gas-phase silylation reaction WOF₄ + SiH₂Cl₂ → WO(SiHCl₂)F₃ + HF
functional: transition-state theory with Eckart tunneling on PW6B95-D3(BJ)//ωB97X-D3(BJ) (ωB97X-V for some structures)
remark: not checked against measurements
log10 of the rate constant in cm³ molecule⁻¹ s⁻¹ (100 °C, high-pressure limit): -41.9
log10 of the rate constant in cm³ molecule⁻¹ s⁻¹ (200 °C, high-pressure limit): -36.1
log10 of the rate constant in cm³ molecule⁻¹ s⁻¹ (300 °C, high-pressure limit): -32.3
log10 of the rate constant in cm³ molecule⁻¹ s⁻¹ (400 °C, high-pressure limit): -29.5

gas-phase reaction MoH2Cp2 + Si(OCH3)(OSiH3)3 → MoH(OSi(OSiH3)3)Cp2 + CH4, second reactant: a molecular model of a methoxy group; surface modeled: silica
functional: transition-state theory with Eckart tunneling on ωB97M-V//ωB97X-D3(BJ)
remark: not checked against measurements
log10 of the rate constant in cm³ molecule⁻¹ s⁻¹ (100 °C, high-pressure limit): -55.5
log10 of the rate constant in cm³ molecule⁻¹ s⁻¹ (200 °C, high-pressure limit): -47.4
log10 of the rate constant in cm³ molecule⁻¹ s⁻¹ (300 °C, high-pressure limit): -42.0
log10 of the rate constant in cm³ molecule⁻¹ s⁻¹ (400 °C, high-pressure limit): -38.2

gas-phase protolysis MoH(CH3O)Cp2 + CH3OH → Mo(CH3O)2Cp2 + H2
functional: transition-state theory with Eckart tunneling on PW6B95-D3(BJ)//ωB97X-D3(BJ)
remark: the same calculation in ωB97M-V missed its lab check on rates
log10 of the rate constant in cm³ molecule⁻¹ s⁻¹ (100 °C, high-pressure limit): -42.1
log10 of the rate constant in cm³ molecule⁻¹ s⁻¹ (200 °C, high-pressure limit): -36.1
log10 of the rate constant in cm³ molecule⁻¹ s⁻¹ (300 °C, high-pressure limit): -32.2
log10 of the rate constant in cm³ molecule⁻¹ s⁻¹ (400 °C, high-pressure limit): -29.4

gas-phase reaction BCl₃ + Si(CH₃)₃(N(CH₃)₂) → BCl₂N(CH₃)₂ + SiCl(CH₃)₃
functional: transition-state theory with Eckart tunneling on r²SCAN-D4//ωB97X-D3(BJ)
remark: not checked against measurements; overstated, as the saddle lies below the reactants
log10 of the rate constant in cm³ molecule⁻¹ s⁻¹ (100 °C, high-pressure limit): -18.0
log10 of the rate constant in cm³ molecule⁻¹ s⁻¹ (200 °C, high-pressure limit): -17.7
log10 of the rate constant in cm³ molecule⁻¹ s⁻¹ (300 °C, high-pressure limit): -17.5
log10 of the rate constant in cm³ molecule⁻¹ s⁻¹ (400 °C, high-pressure limit): -17.3